First-principles data

DFT (r2SCAN) predicts that trigonal PtRuCu2Al6 in P3m1 has a density of states within about 0.2 eV of the Fermi energy of 0.237 states/eV per atom.